Calculated properties

At the binary-encounter-Bethe (BEB) theory on G0W0 levels//ωB97X-D3(BJ) level, gaseous GeOBr2 (name: dibromooxogermanium) (remark: not checked against measurements) shows an electron-impact total ionization cross section (TICS) at 12 eV of 0.204 Å², an electron-impact total ionization cross section (TICS) at 15 eV of 2.01 Å², an electron-impact total ionization cross section (TICS) at 20 eV of 5.14 Å², an electron-impact total ionization cross section (TICS) at 30 eV of 9.10 Å², an electron-impact total ionization cross section (TICS) at 50 eV of 12.1 Å² and an electron-impact total ionization cross section (TICS) at 70 eV of 12.5 Å².
According to BEEF-vdW on rev-vdW-DF2 geometries, an ordered monolayer of the carboxylic acid C8H8O2 (R-COOH → RCOO* + H*, R = benzyl, H* on a surface anion) on clean (0001) facet of α-phase Al₂O₃ (remark: not checked against measurements; a small difference, which magnifies errors; at one density or more, includes a rearrangement of the surface) has a reaction energy per additional molecule as coverage goes from 3.41 to 5.11 nm⁻² (negative if favourable) of -1.8 eV.
At the r²SCAN-D4//ωB97X-D3(BJ) level, the gas-phase protolysis Ni(CH2CHCH2)Cp + H2O2 → Ni(OOH)Cp + CH3CHCH2 (remark: the same calculation in ωB97M-V missed its lab check on activation energies) shows a 298 K activation enthalpy for the triplet channel measured from the separated-reactant asymptote of 68.5 kJ/mol.
According to HSE06 on r²SCAN geometries, Se-doped Si₃Ge (P-4m2, 6.25% of Ge sites substituted, 7.5×10²⁰ cm⁻³) (non-SOC calculation, ordered alloy host at its undoped r2SCAN lattice constants, periodic neutral impurity array) (remark: not checked against measurements; its carriers are neither clearly free nor bound) has a ΔE_VBM (doped minus undoped, host cores aligned) of -0.096 eV, a spectral weight retained by the valence band edge of 97 % and a Se character at the top of the valence band of 1.9 %.